First-principles data

Calculations on the reaction AsH2C(CH3)3(g) → AsHC(CH3)3* + H* (dissociative adsorption) at the two atoms of one dimer (bare Si and bare Si) on Si(001)-(2×1):H surface, apart from the reacting sites (2.36 nm² simulation cell) with r2SCAN+rVV10 yield a As-Si distance at the transition state (a bond that the reaction forms) of 2.39 Å, a H-Si distance at the transition state (a bond that the reaction forms) of 2.26 Å, a As-H distance at the transition state (a bond that the reaction breaks) of 1.62 Å and a lower bound on the transition state's imaginary frequency of 716 cm-1.
With r2SCAN + T-matrix and Boltzmann transport, we obtain for Na on Zn's site in ZnInGaO4 (space group R3m) (ordered model, charge -1, no free-carrier scattering, 1e20 defects/cm³) (remark: this method missed its lab check on dopants that give free carriers; the defect's scattering is probably a little low; the change in the bonds probably reaches beyond the atoms calculated; the real, disordered material conducts heat much less well) a mean phonon-defect scattering rate from the force-constant change alone (0.5 THz) of 0.011 ns⁻¹, a mean phonon-defect scattering rate from the force-constant change alone (1 THz) of 0.17 ns⁻¹, a mean phonon-defect scattering rate from the force-constant change alone (1.5 THz) of 1.2 ns⁻¹, a mean phonon-defect scattering rate from the force-constant change alone (2 THz) of 3.8 ns⁻¹, a mean phonon-defect scattering rate from the force-constant change alone (3 THz) of 41 ns⁻¹ and a mean phonon-defect scattering rate from the force-constant change alone (4 THz) of 27 ns⁻¹.
With HSE06-D3(BJ)//r2SCAN+rVV10, we obtain for the reaction C2H2(g) → C2H2* (addition to dangling bonds; one C atom bonds to each site) at neighbouring atoms of two dimers in one row (bare Ge and bare Ge) on clean Si(001)-(2×1) (2.36 nm² simulation cell) (remark: not checked against measurements; a state with two lone dangling bonds may have a lower, spin-polarized form) a reaction energy (from the separated reactants to the product) of -2.01 eV.
Calculations on the wet-etch step in which HF in water breaks the Ge-Si bond of the SiGe cluster model Ge(GeH₃)(SiH₃)(OH)-SiH₃ (3 extra explicit H2O, [etchant] = 1 M, direct route, no adduct) with B3LYP-D4/C-PCM (remark: this method missed its lab check; ωB97M-V's barriers for Ge and SiGe are far above those from measured etch rates) yield a Gibbs energy rise at 25 °C (between the two points that set ωB97M-V's barrier) of 160.0 kJ/mol.
Calculations on tetragonal ZrIn₂ (space group I4₁/amd) (r²SCAN geometry) with HSE06 hybrid DFT yield a product ρλ of resistivity and mean free path (constant mean free path, along a) of 22.1 ×10⁻¹⁶ Ω m², a product ρλ of resistivity and mean free path (constant mean free path, along c) of 34.1 ×10⁻¹⁶ Ω m² and a product ρλ of resistivity and mean free path (constant mean free path, from the conductivity's mean over directions) of 25.0 ×10⁻¹⁶ Ω m².
With DD-RSH-CAM, we obtain for Sc on La's site in hexagonal La2O3 (space group P-3m1) (remark: less sure for a partly filled d or f shell; r2SCAN misplaces the host's 4f levels; a charge may not be stable; the host's gap may be too wide) a transition level above valence band (0/-1) of 5.61 eV, a transition level below conduction band (0/-1) of 0.67 eV, a transition level above valence band (-1/-2) of 5.64 eV and a transition level below conduction band (-1/-2) of 0.64 eV.
With r2SCAN+rVV10, we obtain for an unsupported (101) nanosheet comprising 8 cationic layers of orthorhombic Pca21-Hf₀.₅Zr₀.₅O₂ (1×2 slab, polar along c, layer-by-layer Hf/Zr ordering, each 74 Å² cell carrying 3 added OH⁻ on its positive face and as many H⁺ on its negative face) (remark: not checked against measurements) an effective coordination number in cation layer 1 (counted from the polarization's positive face) of 5.4, an effective coordination number in cation layer 2 (counted from the polarization's positive face) of 7.0, an effective coordination number in cation layer 3 (counted from the polarization's positive face) of 6.9, an effective coordination number in cation layer 4 (counted from the polarization's positive face) of 6.7, an effective coordination number in cation layer 5 (counted from the polarization's positive face) of 6.7 and an effective coordination number in cation layer 6 (counted from the polarization's positive face) of 6.7.
Calculations on the gas-phase reaction SnCpMe3 → SnMe3 + Cp with r2SCAN-D4//PBE0-D3(BJ) (remark: not checked against measurements) yield a bond dissociation enthalpy at 298 K of 222.8 kJ/mol.
Calculations on Hhfac adsorbed on Cu(111) (Hhfac: hexafluoroacetylacetone (enol)) with r2SCAN+rVV10//rev-vdW-DF2 (remark: the same calculation in rev-vdW-DF2 missed its lab check) yield an adsorption energy (negative if bound) of -0.67 eV and a formation energy (against H2O(g), CH4(g), HF(g) and H2(g)) of 9.89 eV.
Calculations on a 5-atom Mo cluster on the hydroxylated α-Al₂O₃(0001) surface (bridging OH density 15.3 nm⁻²) (most stable cluster geometry obtained, surface reaction not included) with rev-vdW-DF2 (remark: the same calculation in r2SCAN+rVV10 missed its lab check; rests on an intact structure that is metastable against reacting with the surface; the flat form may be barely stable, or a saddle; its magnetic state differs between methods; the flat form isn't level) yield a binding energy per atom against isolated adatoms (positive if bound) of 3.25 eV, an energy to detach one atom as an isolated adatom of 4.72 eV, an energy per atom relative to the bulk metal of 2.99 eV, a binding energy per atom against free atoms (positive if bound) of 3.77 eV and an energy to split into adsorbed clusters of 3 and 2 atoms of 4.01 eV.
With r2SCAN+rVV10, we obtain for pseudomorphic Au/TiC(100) with a clean substrate surface a biaxial misfit strain (positive if stretched) (against its own fcc (100)) of 5.4 %.
With r2SCAN-D4//PBE0-D3(BJ), we obtain for the gas-phase reaction Mg(OiPr)2 + NH3 → Mg(NH2)(OiPr) + iPrOH (remark: not checked against measurements; the saddle lies below the separated products; the reactants first form a complex; the barrier from the reactants' complex may be much higher) an activation enthalpy at 298 K (one step, from separated reactants) of -45.9 kJ/mol.
With DFT (PBEsol), we obtain for anatase TiO2 with 6 Zr for Ti in 8 formula units (one quasi-random cell, stress-free, space group P-1, the ideal anatase cell's axes a ≤ b) (remark: the same calculation in r2SCAN+rVV10 missed its lab check) a soft-mode frequency along a of 247 cm-1, a soft-mode frequency along b of 141 cm-1, a soft-mode frequency along c of 312 cm-1, a soft-mode share of the ionic permittivity along a of 0.52, a soft-mode share of the ionic permittivity along b of 0.18 and a soft-mode share of the ionic permittivity along c of 0.30.
With r2SCAN+rVV10, we obtain for lone iridium adatom on suspended monolayer graphene with a subnanometre pore of one missing C6 ring, its 6 rim atoms replaced by nitrogen (adatom at its binding site) (remark: this method missed its lab check) a distance from the sheet's mid-plane of 0.00 Å.
With r2SCAN+rVV10, we obtain for the removal of one surface atom as Al(g) on S adsorbed on clean Al(110), coverage 6.7 nm⁻² (in-plane supercell area: 0.90 nm2) (remark: not checked against measurements; a rebuilt layer, which a real surface needn't reach; an upper bound) a removal energy (at the easiest site found, with any ligands taken from the surface) of 4.34 eV.
With ωB97M-V//ωB97X-D3(BJ), we obtain for the gas-phase oxidative addition Ir(EtCp) + CH3OH → IrH(CH3O)(EtCp) a Eckart tunneling factor at the highest transition state (100 °C, singlet path) of 1, a Eckart tunneling factor at the highest transition state (200 °C, singlet path) of 1, a Eckart tunneling factor at the highest transition state (300 °C, singlet path) of 1 and a Eckart tunneling factor at the highest transition state (400 °C, singlet path) of 1.